According to DFT-PBEsol, CaCd2La [Fm-3m, cubic] has an incompressibility of 45 GPa. According to r²SCAN+D4, CsAuZnTeSe [C2/m, monoclinic] has an E_form of -0.8 eV per atom. According to HISS+SOC, NiAs-type magnesium telluride [P63/mmc, hexagonal] (+3% biaxial strain in the (11-20) plane) has a calculated smallest direct gap of 2.697 eV. In experiments on unstrained MgTe (zincblende, F-43m), the band gap is 3.4 eV (direct, low temperature). According to MACE-MPA-0 (machine-learned potential), Y3Sc2GaN6 [C2/m] has an isotropic shear modulus μ (Hill approximation) of 93.95 GPa, an aggregate Young's modulus Y (VRH) of 238.2 GPa, a Poisson's ratio (Voigt–Reuss–Hill average) of 0.268, an aggregate compressional wave velocity VP of 7.374 km/s, an aggregate shear-wave velocity VS of 4.154 km/s and a θD^el of 585.5 K. According to DFT-r2SCAN, Ru2W3CN4 [P3m1] has an average volume per atom of 10 Å^3/atom. According to B3PW91, MgMoN2 [P63/mmc, hexagonal] (at 3 GPa) has a calculated bandgap of 1.7 eV. According to DFT-PBEsol, YPd6Zn [P4/mmm, tetragonal] has a bulk resistivity at room temperature of 23 μΩ·cm. At the PET-OMat-S (machine-learned potential) level, RuPd2NiGe2 [P-4m2, tetragonal] (+1.5% uniaxial strain along [001], other dimensions held) (remark: without LO-TO splitting) shows a highest Γ-point phonon frequency of 260 cm-1. At the r²SCAN+D3(BJ)-ATM level, Sr2AuSb [I4/mmm, tetragonal] shows an average volume per atom of 30 Å^3/atom. According to HISS, Mo5Si [Cmmm] has a DOS within ~0.4 eV of EF of 0.590 states/eV per atom. According to DFT-PBEsol, PdAl6Ge2 [P-62m] has a DOS within ~0.2 eV of EF of 0.317 states/eV per atom, an isotropic shear modulus μ (Hill approximation) of 35.95 GPa, an aggregate Young's modulus Y (VRH) of 95.05 GPa, a single-crystal elastic constant C11 of 140.7 GPa, a single-crystal elastic constant C12 of 82.48 GPa and a single-crystal elastic constant C13 of 58.81 GPa. At the DFT-PBEsol level, ordered CdSn0.5Si0.5P2 [I-4, tetragonal] (+2.4% biaxial strain in the (110) plane) shows a strain energy per atom of 10.91 meV atom⁻¹ and an average in-plane stress (σxx + σyy)/2 (tensile > 0) of 3.123 GPa. At the DFT-HSE06 level, Ga3Sb2N [Cmc21, orthorhombic] (remark: doubtful: it includes the strain energy of another functional's geometry) shows an enthalpy of mixing ΔH_mix from the P63mc end members GaN and GaSb of 204.4 meV atom⁻¹. At the DFT-r2SCAN level, NaAuO2 [Cmcm] shows a cell parameter a of 3.523 Å, a lattice parameter b of 11.23 Å, a unit-cell edge length c of 5.893 Å, a mass density of 7.179 g/cm3 and an average nearest-neighbour interatomic distance of 2.097 Å. At the rev-vdW-DF2 level, TiSiC2 [R3m, rhombohedral] (-1% biaxial strain in the (0001) plane) shows a strain energy per atom of 3.059 meV atom⁻¹ and an average in-plane stress (σxx + σyy)/2 (tensile > 0) of -4.143 GPa. According to rSCAN, YScIn2N4 [P4/mmm, tetragonal] (+1.2% biaxial strain in the (001) plane) has a calculated bandgap of 0.3 eV. According to DFT-PBEsol, CuAgV2O6 [R3, rhombohedral] has a hole conductivity effective mass (directional harmonic mean) of 2.966 m_e, an isotropic shear modulus μ (Hill approximation) of 24.28 GPa, an aggregate Young's modulus Y (VRH) of 68.69 GPa, a highest zone-center phonon frequency of the computed cell of 737.5 cm-1, an enthalpy of mixing ΔH_mix from the R-3 end members CuVO3 and AgVO3 of 24.93 meV atom⁻¹ and a Poisson's ratio (Voigt–Reuss–Hill average) of 0.414. At the vdW-DF3-opt2 level, ordered HgCuAs0.75P0.25 [I4mm, tetragonal] shows an E_form of 0.2 eV per atom. According to DFT-HSE06, LiZrIrSn [F-43m, cubic] has a calculated bandgap of 2.2 eV. At the DFT-r2SCAN level, BaK2SnS2Se2 [C2] shows an electron effective mass of 0.39 m_e. According to rVV10, ordered AlTeBr0.25Cl0.25I0.5 [P1, triclinic] has an average volume per atom of 35 Å^3/atom. According to DFT-HSE06, LiCu2VS3Se [Cm, monoclinic] has an average volume per atom of 23 Å^3/atom. According to PET-OMat-S (machine-learned potential), SrAu2Sn2 [P21/m, monoclinic] has an incompressibility of 58 GPa. According to mBEEF, ordered Sr2.5Ca0.5Ag2Zn [C2/m, monoclinic] has a DOS within ~0.4 eV of EF of 0.754 states/eV per atom. According to TM, LaGa2Al4 [Cmmm, orthorhombic] has an E_form of -0.3 eV per atom. At the DFT-HSE06 level, KLaHf2O6 [P4/mmm, tetragonal] (on the lattice of KLaTi2O6) shows a calculated bandgap of 5.2 eV. According to r²SCAN+D3(BJ), ordered LuHf0.5Zr0.5NO2 [C2, monoclinic] has a hole conductivity effective mass (directional harmonic mean) of 1.039 m_e. According to HISS, Ca2Au [Cmce, orthorhombic] (-0.5% uniaxial strain along [100]) has a calculated bandgap of 0.0 eV. According to PET-OMat-S (machine-learned potential), Ag4CuAl5 [P4/mmm, tetragonal] has an isotropic shear modulus μ (Hill approximation) of 14.31 GPa, an aggregate Young's modulus Y (VRH) of 40.82 GPa, a single-crystal elastic constant C11 of 128.3 GPa, a single-crystal elastic constant C12 of 88.38 GPa, a single-crystal elastic constant C13 of 68.29 GPa and a single-crystal elastic constant C33 of 125.1 GPa. According to BEEF-vdW, LiYPdPb [F-43m, cubic] has an aggregate compressional wave velocity VP of 3.606 km/s, an aggregate shear-wave velocity VS of 1.904 km/s and a θD^el of 232.0 K. At the DFT-r2SCAN level, full-Heusler MnRh2Ti (on the lattice of MnRh2Ga) shows a minimum optical phonon frequency ω_min at the Γ point (imaginary modes negative) of 211.1 cm-1. At the DFT-r2SCAN level, CsLiSe [P42/mmc] shows an average volume per atom of 39 Å^3/atom.